Formula & Symmetry & Functional & Optical absorption per unit volume of a small spherical particle in water between 400 and 700 nm [μm²/μm³] & Optical absorption per unit volume of a small spherical particle in water between 700 and 1350 nm [μm²/μm³] \\
\hline
Nb6Ru5Pt & C2/m & r2SCAN & 7.8 & 3.3 \\